DFT results

| compound | symmetry | system | theory | remark | E$_{f}$ [eV] |
|---|---|---|---|---|---|
| AgInSTe | #160 | $\mathrm{Ag_{Te}}^{0}$, pure-element reservoirs, 28-atom supercell | MACE-MPA-0 (machine-learned potential) | - | 0.9 |
| TiTaSi$_{4}$ (titanium tantalum silicide) | #38 | $\mathrm{V_{Ti}}^{0}$, pure-element reservoirs, 30-atom supercell | r2SCAN+rVV10 | doubtful: it includes the strain energy of another functional's geometry | 2.1 |
| Nb$_{2}$Mo$_{2}$CN$_{3}$ | #156 | $\mathrm{V_{Mo}}^{0}$ (next to 6 N), pure-element reservoirs, 32-atom supercell | GGA-PBE | doubtful: it includes the strain energy of another functional's geometry | 2.9 |
| AlBAsSb | #160 | $\mathrm{V_{As}}^{0}$, pure-element reservoirs, 28-atom supercell | GGA-PBE | - | 2.9 |
| zinc-blende AlP | #216 | $\mathrm{Al_{i}}^{0}$, supercell size: 32 atoms, chemical potential limit: Al-rich | GGA-PBEsol | doubtful | 3.6 |
| ZnLa$_{2}$TiO$_{6}$ (zinc lanthanum titanium oxide) | #148 | $\mathrm{Zn_{La}}^{0}$, pure-element reservoirs, 30-atom supercell | DFT-LDA | doubtful: it includes the strain energy of another functional's geometry | 8.4 |
| InGa$_{2}$Al$_{2}$N$_{5}$ (indium gallium aluminum nitride) | #8 | $\mathrm{V_{Al}}^{0}$ (site 2 of 2), pure-element reservoirs, 30-atom supercell | GGA-PBEsol | - | 9.2 |
| Ta$_{2}$O$_{5}$ (tantalum oxide) | #55 | $\mathrm{V_{O}}^{0}$ (site 2 of 3), supercell size: 28 atoms, chemical potential limit: O-rich | AM05 | doubtful: it includes the strain energy of another functional's geometry | 6.4 |
| ScAlO$_{3}$ (scandium aluminum oxide) | #155 | $\mathrm{Sc_{Al}}^{0}$, pure-element reservoirs, 40-atom supercell | r2SCAN+rVV10 | doubtful: it includes the strain energy of another functional's geometry | -1.3 |
| Zr3NbC4 | R-3m | neutral Zr vacancy (site 1 of 2), 32-atom cell, from the pure elements | GGA-PBE | - | 8.0 |
| BaFe$_{2}$Al$_{9}$ intermetallic | #191 | $\mathrm{V_{Al}}^{0}$ (10-fold site), pure-element reservoirs, 24-atom supercell | PET-OMat-S (machine-learned potential) | - | 1.9 |
| WCu intermetallic | #123 | $\mathrm{V_{W}}^{0}$, 32-atom supercell at -3% equibiaxial strain parallel to (001), W-rich growth conditions | DFT-LDA | doubtful: it includes the strain energy of another functional's geometry | 1.7 |
| CuPt-ordered Ga2PAs | R3m | neutral As vacancy, 28-atom cell, from the pure elements | r2SCAN meta-GGA | doubtful: it includes the strain energy of another functional's geometry | 2.9 |
| rock-salt CdS | #225 | $\mathrm{Cd_{i}}^{0}$, supercell size: 32 atoms, chemical potential limit: S-rich | PBE+D3(BJ) | doubtful: it includes the strain energy of another functional's geometry | 3.2 |
| YSc$_{2}$InN$_{4}$ (yttrium scandium indium nitride) | #119 | $\mathrm{Sc_{In}}^{0}$, pure-element reservoirs, 32-atom supercell | MACE-MPA-0 (machine-learned potential) | - | -4.4 |
| In$_{4}$Se$_{3}$S | #156 | $\mathrm{V_{In}}^{0}$ (site 2 of 4), pure-element reservoirs, 32-atom supercell | PBE+D3 | doubtful: it includes the strain energy of another functional's geometry | 2.4 |